Compound; Space group; System; Method; Remark; Largest spin moment on one atom [μB]
ILiNi2O6; R3; neutral I vacancy, 40-atom cell; mTASK; doubtful; 1.936